Simulation summary

formula; case; theory; remark; result
V_O–2H complex near the HfO2/GaN(0001) interface; 0.8 Å into amorphous HfO2 from interface 1 (Ga face, (0001), of GaN); HSE06; "one site in one model; the passivant doesn't stay bonded at the defect; this method missed its lab check"; A_iso(69Ga) of the atom with the highest spin population, q = +3 904.5 MHz
missing nitrogen atom near the interface of Al0.5Ga0.5N coherently grown on GaN(0001); 6.1 Å into the GaN from interface 2 (N-face (000-1) GaN against Al0.5Ga0.5N), site bonded to 4 Ga; HSE06; "one site in one model; this method missed its lab check"; A_iso(69Ga) of the atom with the highest spin population, q = +2 76.8 MHz